Calculated properties

Task: estimate the DFT (r2SCAN) result for silicon gallium zinc tungsten oxide glass (Si₀.₃Ga₀.₂₆Zn₀.₂₅W₀.₁₉O₁.₈₁) (remark: a learned potential made the glass).
Answer: static dielectric constant 7.87

Task: estimate the DFT (r2SCAN) result for HfLaAlON glass (17.9 at.% Hf, 12.1 at.% La, 11.6 at.% Al, 32.7 at.% O and 25.7 at.% N) (remark: a learned potential made the glass).
Answer: static dielectric constant 20.0

Q: What does DFT (r2SCAN) give for HfLuLaON glass (32.8 at.% Hf, 4.7 at.% Lu, 2 at.% La, 30.3 at.% O and 30.3 at.% N) (remark: a learned potential made the glass)?
A: The static dielectric constant is 24.3.

Q: What does DFT (r2SCAN) give for amorphous Si86Al14 oxynitride with 60% N (remark: a learned potential made the glass)?
A: The static dielectric constant is 6.97.